First-principles data

PBE run on alpha-cristobalite SiO2 (No. 92), V_Si⁰ center, 24-atom cell, O-rich (remark: doubtful: it includes the strain energy of another functional's geometry) finished: formation enthalpy = 7.1 eV
r2SCAN+D3(BJ)-ATM run on Cd7HgSe6Te2 (No. 38), Te_Cd⁰ center (site 4 of 4), 32-atom cell, from the pure elements (remark: doubtful: it includes the strain energy of another functional's geometry) finished: formation enthalpy = 2.9 eV
LDA run on ordered Ge0.125Si0.875 (No. 156), Xe_i⁰ center, 32-atom cell, Ge-rich (remark: doubtful: it includes the strain energy of another functional's geometry) finished: formation enthalpy = 6.5 eV
PET-OMat-S (machine-learned potential) run on TaMoSe3Te (No. 156), Mo_Se⁰ center (site 2 of 3), 24-atom cell, from the pure elements (remark: doubtful: it includes the strain energy of another functional's geometry) finished: formation enthalpy = 4.0 eV
PET-OMat-S (machine-learned potential) run on half-Heusler TiCoSb, H_i⁰ center, 24-atom cell, from the pure elements finished: formation enthalpy = 0.6 eV
PBE run on L21 MnAu2Al, V_Au⁰ center, 32-atom cell, from the pure elements finished: formation enthalpy = 0.9 eV
PBE+D3 run on BiTeI (No. 156), I_Te⁰ center, 27-atom cell, from the pure elements (remark: doubtful: it includes the strain energy of another functional's geometry) finished: formation enthalpy = 0.4 eV
PBEsol run on ordered In0.25Al0.75N (No. 156), V_In⁰ center, 32-atom cell, from the pure elements finished: formation enthalpy = 5.6 eV
r2SCAN run on ZrTaIr2Si2 (No. 31), V_Ir⁰ center (site 2 of 2), 24-atom cell, from the pure elements finished: formation enthalpy = 3.1 eV
MACE-MPA-0 (machine-learned potential) run on Si3Ge2Sn (No. 156), H_i⁰ center, under +1% of biaxial strain in the (0001) plane (on the ordered crystal's own axes), 24-atom cell, from the pure elements finished: formation enthalpy = 0.7 eV
r2SCAN run on Ni8GeSi3 (Pm), neutral Ni vacancy (site 2 of 8), 24-atom cell, from the pure elements (remark: doubtful: it includes the strain energy of another functional's geometry) finished: formation enthalpy = 1.0 eV
PET-OMAD-S (machine-learned potential) run on Au5CuSn6 (No. 148), V_Au⁰ center (site 3 of 3), 24-atom cell, from the pure elements finished: formation enthalpy = 0.7 eV
PET-OMat-S (machine-learned potential) run on GeSi2N4 (No. 122), V_Si⁰ center, 28-atom cell, from the pure elements finished: formation enthalpy = 10.2 eV
RPBE run on Cu2GeSe3 (Cc), neutral Se vacancy (site 3 of 3), 36-atom cell, from the pure elements (remark: doubtful: it includes the strain energy of another functional's geometry) finished: formation enthalpy = 1.2 eV
MACE-MPA-0+D3(BJ) (machine-learned potential) run on rhombohedral Sb2Te3, V_Sb⁰ center, 35-atom cell, Sb-rich finished: formation enthalpy = 0.9 eV
PET-MAD-S 1.6 (machine-learned potential) run on GeSe2, neutral Ge vacancy in a sheet, 36-atom cell, Se-rich finished: formation enthalpy = 2.1 eV
PBEsol run on KICl2 (No. 14), V_I⁰ center (2-fold site), 32-atom cell, from the pure elements finished: formation enthalpy = 1.6 eV
PET-OMAD-S (machine-learned potential) run on CdHg5Te6 (No. 157), Hg_Te⁰ center (site 2 of 3), 36-atom cell, from the pure elements finished: formation enthalpy = 1.3 eV
MACE-MPA-0 (machine-learned potential) run on kochkarite (PbBi4Te7), Pb_Bi⁰ center (site 1 of 2), 36-atom cell, from the pure elements (remark: doubtful: it includes the strain energy of another functional's geometry) finished: formation enthalpy = -0.2 eV
r2SCAN+D3(BJ) run on tetragonal BaSnF4, V_F⁰ center (next to 1 Sn), 24-atom cell, from the pure elements (remark: doubtful: the run may have ended in a false, metastable or unconverged electronic or spin state) finished: formation enthalpy = 5.7 eV
LDA run on InSb, V_In⁰ center, 32-atom cell, Sb-rich (remark: doubtful: it includes the strain energy of another functional's geometry) finished: formation enthalpy = 2.6 eV
PBE+D3(BJ) run on 1T-SnSe2 (No. 164), Se_Sn⁰ center, 27-atom cell, Sn-rich finished: formation enthalpy = 2.1 eV
r2SCAN run on HfZrWMo3 (No. 160), W_Mo⁰ center, 24-atom cell, from the pure elements (remark: doubtful: it includes the strain energy of another functional's geometry) finished: formation enthalpy = 0.0 eV
PET-MAD-S 1.6 (machine-learned potential) run on m-HfO2, O_i⁰ center, 24-atom cell, Hf-rich finished: formation enthalpy = 7.5 eV